Simulation summary

At the r2SCAN level, tellurium hexafluoride (TeF₆) (space group Im3̄m) (P = 6 GPa) shows a CBM effective mass of 0.72 mₑ.
According to rVV10, C₂₀H₁₇N₃O₃ (space group P1) (P = 0.5 GPa) (remark: doubtful) has a CBM effective mass of 4.31 mₑ.
At the r2SCAN level, tungsten diselenide (WSe₂) (space group P6̄m2) (shear strain of +5.4% between the [112̄0] and [11̄00] directions) (remark: doubtful) shows a CBM effective mass of 0.56 mₑ.
According to r2SCAN, Cs₂HI (space group P4/mbm) (+1% (001) biaxial strain) has a CBM effective mass of 0.67 mₑ.
At the r2SCAN+D3(BJ) level, HfZrPtS3Se3 (space group Cm) shows a CBM effective mass of 0.86 mₑ.
According to MS0, C32H34N2O2Te2 (space group P-1) has a CBM effective mass of 2.71 mₑ.
At the r2SCAN+rVV10 level, K5AgO2Se (space group P4/mmm) (+1% uniaxial strain along [001]) shows a CBM effective mass of 1.12 mₑ.
According to LDA, Ca₂SbI (space group P3m1) has a CBM effective mass of 0.61 mₑ.
At the TASK level, InHg₂AgS₄ (space group Cm) shows a CBM effective mass of 0.12 mₑ.
At the LDA level, HgPbCs₂Cl₆ (space group Fm3̄m) shows a CBM effective mass of 0.28 mₑ.
According to mBJ, BaGeTeO6 (space group P-6c2) has a CBM effective mass of 0.75 mₑ.
At the rev-vdW-DF2 level, ZrSe₂O₆ (space group P3̄m1) (+1.5% (0001) biaxial strain) (remark: doubtful) shows a CBM effective mass of 0.82 mₑ.